Calculations on trigonal Cs$_4$BiTaF$_{12}$ (No. 164) with DFT (PBEsol) yield a cell volume per atom of 21.6 Å3/atom.

With DFT (PBE), we obtain for rhombohedral Ge$_3$Si$_3$N$_8$ (No. 166) a cell volume per atom of 9.3 Å3/atom.

As measured, Sn (I41/amd) has a highest zone-centre phonon of 126.6 cm⁻¹ (β-Sn, Γ5 mode, zero-pressure value of fit to pressure data, Raman spectroscopy). Calculations on white tin (Sn) with DFT (PBE) (remark: without LO-TO splitting) yield a highest phonon wavenumber at q = 0 (without LO–TO splitting) of 121 cm-1.

Calculations on hexagonal CdSe (No. 194) with DFT (PBE) (remark: doubtful) yield a density of states within about 0.2 eV of the Fermi energy of 0.020 states/eV per atom.